{"compound": "OH-terminated amorphous SiO2 (4.1 OH nm⁻²)", "system": "band of the symmetric C-H stretch of CH2 bonded to C and N (the lower in wavenumber of 2 such; one mode per cell) at the reacting site before the step (O)2Hf(NEtMe)2* + H2O → (O)2Hf(NEtMe)(OH)* + HNEtMe (earlier: Hf(NEtMe)4 binds at O-H and loses NEtMe as HNEtMe, then the grafted group loses NEtMe as HNEtMe to another O-H), 1.5 nm² cell", "method": "rev-vdW-DF2", "remark": "one small patch, and a learned potential made the glass", "mean length of the stretching bonds [Å]": 1.112}